First-principles data

Within r2SCAN meta-GGA, iridium diffusion via vacancies in Ni2Si (dinickel silicide) (#62) (on Ni's site, paired with a vacancy of Ni, axes b < a < c) (remark: not checked against measurements) is found to have an impurity–vacancy binding energy (positive if attractive) of 0.24 eV.
A sodium atom occupying a magnesium lattice site (Na(Mg)) in MgO (magnesium oxide) (#225) (net spin 1 μB at charge 0 and 0 μB at charge -1) was studied in DD-r²SCAN, where its mass-weighted displacement ΔQ between charge states 0 and -1 equals 1.55 amu^½ Å and its maximum displacement of any atom between the q = 0 and q = -1 geometries equals 0.14 Å.
An H atom (neighbours Zn at 1.75 Å (which has 2 O), In at 1.88 Å (5 O); nearest O at 2.55 and 2.62 Å) at an O vacancy holding one H (charge -1; as H on metal; the missing O was bonded to 1 In and 2 Zn; nearest metals Zn at 1.6 Å, Zn at 1.8 Å, In at 1.8 Å, In at 2.8 Å and Zn at 2.8 Å) in a-InGaZnO (In:Ga:Zn = 1:1:4) was studied in r2SCAN meta-GGA (remark: such values missed their lab check, which had only other elements; a learned potential made the glass; metals trap two of the electrons, and in HSE06 such forms are almost never as stable as charge +1), where its ²H quadrupole coupling C_Q (eQV_zz/h) equals 0.044 MHz and its quadrupolar asymmetry parameter η_Q equals 0.58.
Within r2SCAN meta-GGA, a carbon–carbon defect pair (C(Si)–C(Si)) in 3C-silicon carbide (#216) (3C polytype, charge +1, Cs symmetry) is found to have an average distance of 3 C neighbors from the defect's C having the shorter nearest-neighbor C distance of 1.538 Å, a d(C–C), 4th shortest at the defect of 1.573 Å and a net μ_spin of 1 Bohr magnetons.
A W atom (bonded to 3 O at 2.06 to 2.26 Å and 5 W at 2.69 to 3.20 Å; bonded to the added O; in the electrode's outer plane) at interstitial O (1.4 Å outside the electrode's outer plane) in a stack of W(110)/amorphous HfO2/W(110) with an excess of 6.2 O atoms nm⁻² was studied in PBEsol ΔSCF on r²SCAN geometries (remark: atoms' shifts narrowly missed their lab check; one small model of the interface; the stack has a lower, rebuilt form), where its W 4f7/2 BE (vs. E_F, calibrated to one measured line) equals 31.74 eV, its W 4f core-level shift (CLS) referenced to the mean binding energy within the electrode in the absence of the defect equals 0.61 eV, its W 4f initial-state shift with respect to the average binding energy in the electrode interior of the defect-free stack equals 0.72 eV and its W 4f BE shift due to core-hole screening, relative to the mean line inside the electrode with the defect absent equals -0.11 eV.
Within r²SCAN with HSE06 band edges, a rhodium atom occupying a barium lattice site (Rh(Ba)) in tetragonal barium titanate (#99) (remark: the perfect host is probably unstable at 0 K; less sure for a partly filled d or f shell; the host's gap is unsure) is found to have a trap level E_t − E_v (3+/2+) of 0.58 eV, a trap depth E_c − E_t (3+/2+) of 2.72 eV, a trap level E_t − E_v (2+/+) of 0.88 eV, a trap depth E_c − E_t (2+/+) of 2.43 eV, a trap level E_t − E_v (+/0) of 2.13 eV and a trap depth E_c − E_t (+/0) of 1.18 eV.
the reaction Ru(CH2CHCHCH2)(PhEt)(g) + 6 N2H4(g) → Ru(s) + 12 HCN(g) + 14 H2(g) (PhEt: ethylbenzene) was studied in optB88-vdW//rev-vdW-DF2 (remark: this method missed its lab check, putting depositions too far uphill), where its ΔE_elec of reaction equals 12.84 eV, its reaction free energy at 200 °C with each gas at 1 bar equals -3.76 eV, its reaction free energy at 300 °C with each gas at 1 bar equals -6.42 eV and its reaction free energy at 400 °C with each gas at 1 bar equals -9.12 eV.
The band of the O-H stretch of hydrogen-bonded OH bonded to Si (the higher in wavenumber of 2 such; one mode per cell) at the reacting site after the step O-H* + SiMe3(NMe2) → O-SiMe3* + HNMe2 on α-quartz SiO2(0001) surface with 9.7 geminal silanols/nm² (1.4 nm² cell) was studied in DFT (PBEsol) (remark: not checked against measurements; the product may have lower forms; rough, from few k-points), where its IR intensity per cell summed over both in-plane directions equals 1800 km/mol.
Within r²SCAN+rVV10, the perovskite polymorph of NaTaO3 ((110) film at +2% biaxial strain, space group Pna21, pseudocubic axes a ≤ b) (remark: not checked against measurements; functionals disagree on how polar it is; the cell is polar, so this may be a frozen ferroelectric's response; the soft mode is very sensitive to the pseudopotentials) is found to have an ionic contribution to the polarization based on formal charges of 8.1 μC/cm2.
The band of the rock of NH2 bonded to Si (mixed with the motion of the slab's own bonds; one mode per cell) at the reacting site before the step N-Hf(NH2)(NMe2)2* + NH3 → N-Hf(NH2)2(NMe2)* + HNMe2 (earlier: Hf(NMe2)4 binds at N-H and loses NMe2 as HNMe2, then NH3 replaces the grafted group's NMe2 with NH2, releasing HNMe2) on (0001) face of beta-Si3N4 carrying 6.0 NH2 sites and 6.0 NH sites per nm² (1.5 nm² cell) was studied in rev-vdW-DF2 (remark: not checked against measurements), where its IR intensity per cell with the field normal to the surface equals 1.2 km/mol.
Within RPBE//rev-vdW-DF2, CHCHCCHCC(ads) → CCHCC(ads) + C2H2(ads) on Ir(100) (remark: not checked against measurements) is found to have a reaction energy with each species adsorbed separately of 0.02 eV.
monolayer ZrSe2 on a polar monolayer of α-In2Se3-type Al2Se3 (1×1 on 1×1 cells, the polar layer strained to fit, as the polar layer's dipole switches from away from ZrSe2 to toward it) was studied in HSE06-D3(BJ) on r²SCAN+rVV10 geometries (remark: not checked against measurements), where its energy change per unit area equals 0.95 meV/Å² and its variation of the out-of-plane electrostatic potential step Δφ (upper vacuum minus lower vacuum) equals 3.815 V.
Within r2SCAN meta-GGA, (111) cleavage of Ga2O3 (gallium oxide) (#12) (β-gallia-type structure, axes b < c < a, β = 104°, cut between atomic planes 1.16 Å apart, with O outermost on both sides) is found to have an unrelaxed separation energy at an opening displacement of 1.4 Å of 3.302 J/m^2, an unrelaxed separation energy at an opening displacement of 1.9 Å of 3.727 J/m^2, an unrelaxed separation energy at an opening displacement of 2.6 Å of 3.969 J/m^2, an unrelaxed separation energy at an opening displacement of 3.6 Å of 4.065 J/m^2 and an unrelaxed cleavage energy at full separation of 4.093 J/m^2.
layered hexagonal Al0.75Sc0.25N with Si donors on 6.25% of the cation sublattice and compensating metal-site vacancies on 2.08% of it, flat layers imposed (clamped to the wurtzite phase's (0001) plane at -1% biaxial strain, one quasi-random Al32Sc12Si3N48 cell) was studied in r2SCAN meta-GGA (remark: not checked against measurements), where its energy above the wurtzite film equals 356.0 meV per formula unit.
the Si etch reaction in which HF(aq) and H3O⁺(aq) cleave the Si-Si bond of the model cluster SiH(SiH3)(OH)-SiH3 (3 further explicit waters, etchant at 1 mol/L, its parts already together, an alternative to the lowest path found, associative path) was studied in r²SCAN-D4/SMD//B3LYP-D4 (remark: this method missed its lab check), where its Gibbs free energy of activation ΔG‡ at 25 °C for the greatest climb from the reactants or any previously reached minimum equals 113.2 kJ/mol.
GaAs (F-43m) with P on 6.25% of the As sites (1.4×10²¹ cm⁻³) (periodic array of neutral dopants, at the undoped r2SCAN lattice, no spin-orbit coupling) was studied in LAK on r²SCAN geometries (remark: not checked against measurements), where its height of the L valley above the bottom of the conduction band in the pure host equals 0.276 eV and its doping-induced shift of the L valley relative to the conduction band edge equals -0.006 eV.
The etch step *Al + *OH + HF(g) + HF(g) → *Al-F + HF(g) + H2O(g) (HF turning OH into H2O, with a second HF as the proton's relay) on hydroxylated (1-102) surface of α-Al2O3, with terminal and bridging OH at 4.1 and 4.1 nm⁻² respectively (1.22 nm² cell) was studied in rev-vdW-DF2//r²SCAN+rVV10 (remark: not checked against measurements; a higher saddle may lie on the way; a lower path may exist; the saddle covers only a later part of the step; the saddle covers only part of the step), where its ΔE‡_rev (adsorbed products → TS) equals 1.28 eV.
Within r2SCAN meta-GGA, B on N's site at the coherent twin boundary through the cations on (111) in HfN (Fm-3m) is found to have a Bader charge of B at the site nearest the fault plane of -2.20 e, a nearest-neighbour distance of B at the site closest to the fault plane of 2.233 Å, a Q_Bader(B), far from the fault of -2.28 e, a shortest bond length of B in the bulk-like region away from the fault of 2.253 Å and a relaxation volume far from the fault of 4.5 Å^3.
Within HSE06 on r²SCAN geometries, an In atom (bonded to 5 O and 1 H; to 6 O without the defect; 2.04 Å from the defect) at an O vacancy holding one H (charge -1; as H on metal; the missing O was bonded to 3 In and 1 Zn; nearest metals In at 1.8 Å, In at 2.2 Å, Zn at 2.2 Å, In at 2.3 Å and Zn at 3.7 Å) in a-InGaZnO (In:Ga:Zn = 2:1:2) (remark: such values missed their lab check, which had only other elements; a learned potential made the glass; it may ionize in a larger cell; metals trap two of the electrons, and in HSE06 such forms are almost never as stable as charge +1) is found to have a C_Q(¹¹⁵In) of 111 MHz.
An O atom (bonded to 3 In; to 3 In and 1 Zn without the defect; 3.21 Å from the defect) at an O vacancy (charge 0; the missing O was bonded to 1 In and 3 Zn; nearest metals Zn at 1.6 Å, Zn at 2.1 Å, Zn at 2.3 Å, In at 2.6 Å and Zn at 3.3 Å) in amorphous InZnO_x (In/Zn = 1/5) was studied in HSE06 on r²SCAN geometries (remark: such values missed their lab check; a learned potential made the glass; the sign means little, as η is near 1), where its ¹⁷O quadrupole coupling C_Q (eQV_zz/h) equals 4.33 MHz.
An O atom (neighbours Ga at 1.90 Å (which has 4 O), Ga at 1.90 Å (4 O), Ga at 2.01 Å (5 O), Zn at 2.22 Å (5 O); 2.72 Å from the defect) at an O vacancy (charge +2; the missing O was bonded to 2 Ga and 1 Zn; nearest metals Zn at 2.4 Å, Ga at 2.5 Å, Ga at 2.8 Å, Ga at 2.9 Å and Zn at 3.3 Å) in amorphous GaZnO_x (Ga/Zn = 2/1) was studied in LAK ΔSCF on r²SCAN geometries (remark: not checked against measurements; a learned potential made the glass; without the cell's charged background, about 0.2 eV higher per unit of positive charge), where its O 1s core-level shift (CLS) from the mean O binding energy in the pristine film equals 0.59 eV.
Within r2SCAN meta-GGA, a Ga atom (bonded to 4 O; 3.89 Å from the defect) at interstitial H (charge -1; as a hydroxyl; nearest metals Ga at 2.4 Å, Ga at 2.4 Å, Ga at 2.5 Å, In at 2.6 Å and Ga at 3.1 Å) in amorphous InGaO_x (In/Ga = 1/2) (remark: not checked against measurements; a learned potential made the glass; metals trap two of the electrons, and in HSE06 such forms are almost never as stable as charge +1; includes a lasting rearrangement of the glass; without the cell's charged background, about 0.2 eV higher per unit of positive charge; with the core hole its sign may differ) is found to have an initial-state contribution to the Ga 1s binding energy shift from the average over Ga atoms in the defect-free film of -0.12 eV and an initial-state contribution to the Ga 1s binding energy shift, referenced to the same atom with no defect present of -0.31 eV.
the reaction WOCl4* → WCl4* + O* on Si-terminated tetragonal WSi2(112) precovered with 3.2 N(CH3)2 per nm² (1.24 nm² cell) was studied in RPBE//rev-vdW-DF2 (remark: the barrier may be far too high, as the path may not begin at the reactant's lowest pose; the surface itself rearranges; the path may rise further; only an estimate, as no saddle converged; the reactant is unbound in this method, so this means little), where its transition-state energy relative to the adsorbed reactant equals 0.96 eV.
the W/o-ZrO2/W stack in short circuit ((001)-oriented Pca2_1 film, (110)-oriented metal) (8 cation planes thick, bcc W strained to fit the film, abrupt single-domain model, polarization counted from cubic fluorite, with 1/2 O removed and 1/2 F added for each outermost cation at its top interface, polarized away from the top interface) was studied in HSE06 band edges on the r²SCAN+rVV10 line-up (remark: this method missed its lab check), where its n-type SBH (polarization away from the interface) equals 1.81 eV, its electron SBH at the interface on the head side of the polarization vector equals 2.32 eV, its hole injection barrier at the electrode from which the polarization points away equals 3.74 eV and its hole Schottky barrier height with polarization pointing toward the interface equals 3.23 eV.